DFT results

| Formula | Symmetry | Case | Method | Remark | Result |
|---|---|---|---|---|---|
| Sc2GaAlN4 | I-4 | +3% uniaxial strain along [110], other dimensions held | PBEsol | - | lowest zone-center optical phonon frequency (negative if imaginary) 220.1 cm-1; average high-frequency dielectric constant 6.289; n$_{avg}$ (long-wavelength limit, mean over directions) 2.508 |
| HgMgSeTe | P3m1 | - | SevenNet-0 (machine-learned potential) | without LO-TO splitting | ω$_{max}$(Γ) 248 cm-1 |
| CrPd6Zn | P4/mmm | spins up-up-down | BEEF-vdW | - | total magnetic moment per atom 0.09 Bohr magnetons per atom |
| U4ReOsAl6 | P-3m1 | +1.5% uniaxial strain along [0001] | r2SCAN | - | total magnetic moment per atom 0.90 Bohr magnetons per atom |
| MnHg$_{3}$Se$_{4}$ | P$\bar{4}$3m | biaxial ε$_{∥}$ = +1%, (111) plane | LDA | - | density of electronic states g(E) within roughly 0.2 eV on either side of the Fermi level 0.082 states/eV per atom; spin polarization near E$_{F}$ 39.15 %; maximum local spin moment 3.937 μB; MAE (positive for easy axis) 0.000 meV per atom; magnetocrystalline anisotropy energy density (positive for an easy axis) -0.001 MJ/m³; orbital contribution to the magnetic moment of the most magnetic element 0.014 μB |
| Li$_{4}$Cu$_{3}$ | I4/mmm | - | PBEsol | - | D$_{calc}$ 3.797 g/cc; average distance from each atom to its closest neighbor 2.573 Å; lattice parameter a 2.606 Å; unit-cell parameter c 28.14 Å; average distance from the Li site to its 14 nearest neighbors 2.897 Å |
| Fe$_{2}$Ir$_{2}$Co$_{2}$GaSi | P$\bar{4}$m2 | - | HSE06 | doubtful: it includes the strain energy of another functional's geometry | enthalpy of formation -0.53 eV/atom |
| Sc$_{3}$ZrAu$_{2}$ | P4/mmm | - | MACE-MPA-0 (machine-learned potential) | without LO-TO splitting | ω$_{max}$(Γ) 191 cm-1 |
| Rb$_{2}$NaP | P6$_{3}$/mmc | - | PBEsol | without LO-TO splitting | ω$_{max}$(Γ) 169 cm-1 |
| SnPb$_{2}$STe$_{2}$ | C2/m | C2/m ordered phase | PET-OMat-S (machine-learned potential) | - | Hill-averaged shear modulus G$_{H}$ 20.28 GPa; Hill Young's modulus E$_{H}$ 52.34 GPa; frequency of the highest optical mode at Γ in the computed cell 149.1 cm-1; ΔE relative to the Imm2 configuration -0.370 meV per atom; polycrystalline Poisson's ratio ν (Hill average) 0.290; longitudinal acoustic velocity (polycrystalline average) 3.102 km s⁻¹ |
| CsIBr | Cm | - | LDA | - | calculated minimum direct energy gap 1.532 eV |
| LaPtAlO6 | P312 | - | BLYP | - | mean atomic volume 13.8 Å^3/atom |